Compound, Symmetry, System, Functional, Remark, Result
fragmentation of surface-bound Al(C2H5)3 into Al(C2H5)2 and C2H5 adsorbates on Al-terminated θ-CuAl2(001) after preadsorption of 4.1 × 10¹⁴ C2H5/cm², -, in-plane cell area 1.46 nm², harmonic transition-state theory on RPBE//rev-vdW-DF2, "the surface itself rearranges; the layer rearranges into a higher form than its reference, and a lower one may exist; getting through the layer probably has a higher barrier; may be too fast, as any rise to the separated fragments isn't counted; the reactant is unbound in this method, so this means little", log10 of the forward rate constant in s⁻¹ (200 °C) -4.9; log10 of the forward rate constant in s⁻¹ (300 °C) -2.2; log10 of the forward rate constant in s⁻¹ (400 °C) -0.3
amorphous Al2O3 surface with an OH density of 7.2 nm⁻², -, "HfCl4 adsorbed on a full inhibitor layer of aniline (bound by aniline + OH* → C6H6N* + H2O; 4.5 per nm²), A = 1.11 nm² per cell", optB88-vdW//r2SCAN+rVV10, not checked against measurements; one patch of a glass that a learned potential made; the slab has a lower form, molecular adsorption energy (negative if bound) -0.46 eV
*C2H5 → *C2H4 + *H on CoSi2(111) (Si-terminated), -, -, RPBE//rev-vdW-DF2, not checked against measurements, reaction energy (each species adsorbed separately) 0.68 eV
bond cleavage in Mo(NH3)Cl2* yielding Mo(NH3)Cl* and Cl* on the Mo/N-terminated (001) facet of β-phase Mo2N, -, -, rev-vdW-DF2, -, Mo-Cl distance in the transition state (breaking bond) 3.12 Å; magnitude of the transition state's imaginary frequency (rigid slab) 97 cm-1; net Bader charge on the adsorbate in the transition state -0.57 e; zero-point correction to the forward barrier -0.02 eV
monoclinic (P21/c) ZrO2 with Y on 6.25% of the cation sites and Nb on 6.25% of the cation sites, -, "clamped to the polar phase's (001) plane at -2% biaxial strain, in its own lowest orientation, one quasi-random Zr28Y2Nb2O64 cell", DFT (LDA), not checked against measurements, shortest edge of the pseudocubic cell 4.923 Å; middle edge of the pseudocubic cell 5.112 Å; longest edge of the pseudocubic cell 5.322 Å
tetragonal Pt5TlSi (platinum thallium silicide), P4/mmm, crystal structure from r2SCAN, r2SCAN with spin–orbit coupling, -, "product ρλ of resistivity and mean free path (constant mean free path, along a) 13.6 ×10⁻¹⁶ Ω m²; product ρλ of resistivity and mean free path (constant mean free path, along c) 22.9 ×10⁻¹⁶ Ω m²; product ρλ of resistivity and mean free path (constant mean free path, from the conductivity's mean over directions) 15.7 ×10⁻¹⁶ Ω m²"
"Ta- and N-doped o-ZrO2 (Pca2₁), Ta on 12.5% of cation sites and N on 6.25% of anion sites", -, "stress-free cell, one SQS of composition Zr28Ta4O60N4, uniform +P to -P reversal, polar ↔ spacer layers", HSE06 on r2SCAN+rVV10 geometries, the band's highest image may be no saddle; another path to the same state is lower, calculated band gap (at the transition state) 4.85 eV
"rearranged form of amorphous Si3N4 with NH2 and NH, after replacing 3.4 NH2 per nm² by Cl", -, "reaction NH2(surface) + 1/2 Cl2(g) → Cl(surface) + 1/2 N2(g) + H2(g), 1.16 nm² cell", r2SCAN+rVV10, "not checked against measurements; a rebuilt layer, which a real surface needn't reach; its edge-sharing tetrahedra may be unusually reactive; one patch of a glass that a learned potential made", mean reaction energy (from zero up to this coverage) -0.34 eV
clean Co(0001), -, "ordered monolayer of the phosphonic acid C4H11O3P (R-PO(OH)2 → RPO3* + H2, R = butyl), packing density 4.76 molecules/nm², 1 per supercell", r2SCAN+rVV10 on rev-vdW-DF2 geometries, not checked against measurements, "reaction energy per molecule (from the uncoated surface and the gas, negative if favourable) -2.19 eV; work function of the uncoated surface 5.12 eV"
gaseous Hf(SiH3)Cl3, -, name: trichloro(silyl)hafnium, binary-encounter-Bethe (BEB) theory on Hartree-Fock orbitals with an ωB97M-V threshold, not checked against measurements; Hartree-Fock's electronic state may differ from DFT's, peak total electron-impact ionization cross section 16.8 Å²; electron energy at the peak of the ionization cross section 68 eV
substitutional N at the Ti site 1.3 Å below the Al-terminated γ-TiAl(110) surface, -, "indices with respect to the four-atom unit cell, N leaves the site during geometry optimization", r2SCAN+rVV10 on rescaled rev-vdW-DF2 geometries, the same calculation in rev-vdW-DF2 missed its lab check on pure metals; the slab may have a lower magnetic state, "substitution energy (N taken from gaseous NH3 minus 3/2 H2, Ti returned to solid Ti) 0.87 eV; segregation energy (from the like site 4.2 Å deep, negative if this site is favored) 0.28 eV"
amorphous form of InGaZnO4, -, "O atom (neighbours Ga at 1.87 Å (which has 4 O), Zn at 1.96 Å (4 O), Zn at 2.14 Å (4 O), Ga at 2.24 Å (5 O)), quenched sample no. 6, free of defects, convolved with a 1 eV broadening function, energies calibrated on the observed peak of ZnO", r2SCAN with half a core hole, not checked against measurements; a learned potential made the glass, peak cross-section of the O K-edge absorption (1st of 3 peaks) 1.13 Mb; peak cross-section of the O K-edge absorption (2nd of 3 peaks) 1.09 Mb; peak cross-section of the O K-edge absorption (3rd of 3 peaks) 0.45 Mb
gaseous SiBr4, -, name: silicon tetrabromide, PBE0-D3(BJ)//ωB97X-D3(BJ), -, vertical ionization energy 10.30 eV; adiabatic ionization energy 10.13 eV
Au vacancy on Au-terminated fluorite AuAl2(100), -, "non-reconstructed surface, lowest-γ termination", DFT-r2SCAN, this method missed its lab check on pure metals' adatoms; its lowest form is 2 × Au vacancy plus Au on Al's site plus Al adatom; a lower path may exist; this ideal face wouldn't be stable in equilibrium, "migration barrier 0.85 eV; activation energy of diffusion, formation plus migration (stoichiometric crystal at 300 °C) 1.01 eV; saddle-point energy relative to the unreconstructed defect 0.67 eV"
"Bi-doped SnO2 (P42/mnm, 6.25% of Sn sites substituted, 1.7×10²¹ cm⁻³)", -, "without spin-orbit coupling, periodic arrangement of neutral dopant atoms, undoped bulk r2SCAN cell dimensions", HSE06 on r2SCAN geometries, not checked against measurements, calculated band gap of the undoped host 2.827 eV; calculated gap between the doped cell's filled and empty bands (at the sampled k-points) 0.229 eV
"aqueous conversion of [Bi(C6H4O2)(H2O)3]⁺ (roughly square pyramidal, singlet, ligand bound by 2 phenolic O) to [Bi(C6H4O2)(H2O)5]⁺ (pentagonal bipyramidal, singlet, ligand bound by 2 phenolic O)", -, "balanced by liquid water; ligand, in any protonation state: catecholate", r2SCAN-D4/SMD//B3LYP-D4 with no outer waters, not checked against measurements, standard Gibbs energy change at 25 °C 2.1 kJ/mol